Computed values

Cl2Pb5Se4 in C2/m by r2SCAN+rVV10 -> ρ_calc 6.98 g/cm3, energy above the convex hull of competing phases 53 meV atom⁻¹, E_coh 3.46 eV/atom
S8V6Y in P1 by DFT-r2SCAN -> ρ_calc 3.96 g/cm3, energy above the convex hull of competing phases 165 meV atom⁻¹, E_coh 5.05 eV/atom, D(E_F) 0.21 per eV per atom
CuCoCr2Te6 in R3m by r2SCAN+rVV10 -> ρ_calc 6.85 g/cm3, energy above the convex hull of competing phases 30 meV atom⁻¹, E_coh 3.47 eV/atom, D(E_F) 0.38 per eV per atom
CoFeSiTi2 in Cm by DFT-r2SCAN -> ρ_calc 6.10 g/cm3, E_coh 5.19 eV/atom
FeNiY3 in C2/m by DFT-r2SCAN -> ρ_calc 5.38 g/cm3, energy above the convex hull of competing phases 82 meV atom⁻¹, E_coh 4.42 eV/atom, D(E_F) 0.76 per eV per atom
YIrTe in F-43m by r2SCAN+rVV10 -> ρ_calc 9.87 g/cm3, energy above the convex hull of competing phases 222 meV atom⁻¹, E_coh 5.81 eV/atom, D(E_F) 0.01 per eV per atom
Ge2Sb2Zn in C2/m by r2SCAN+rVV10 -> ρ_calc 5.57 g/cm3, E_coh 3.06 eV/atom, D(E_F) 0.052 per eV per atom
Ge2MoO6 in Pbcn by DFT-r2SCAN -> ρ_calc 6.38 g/cm3, energy above the convex hull of competing phases 56 meV atom⁻¹, E_coh 5.24 eV/atom
CoGaAl2 in C2/m, no spin by DFT-r2SCAN -> ρ_calc 5.31 g/cm3, E_coh 4.00 eV/atom, D(E_F) 0.21 per eV per atom
SbSiTe4 in P-3 by r2SCAN+rVV10 -> ρ_calc 5.64 g/cm3, energy above the convex hull of competing phases 51 meV atom⁻¹, E_coh 3.00 eV/atom, D(E_F) 0.23 per eV per atom
BaCa2O3 in P6_3/mmc by DFT-r2SCAN -> ρ_calc 4.64 g/cm3, energy above the convex hull of competing phases 64 meV atom⁻¹, E_coh 5.46 eV/atom
MoCrB4 in R3m by DFT-r2SCAN -> ρ_calc 6.27 g/cm3, energy above the convex hull of competing phases 16 meV atom⁻¹, E_coh 6.03 eV/atom, D(E_F) 0.35 per eV per atom